Task: estimate the HISS result for a neutral C vacancy in YMnC2 [P63/mmc] (32-atom cell).
Answer: density of states within about 0.4 eV of the Fermi level 0.204 states/eV per atom, spin polarisation near the Fermi level -13.68 % and largest spin moment on one atom 3.701 μB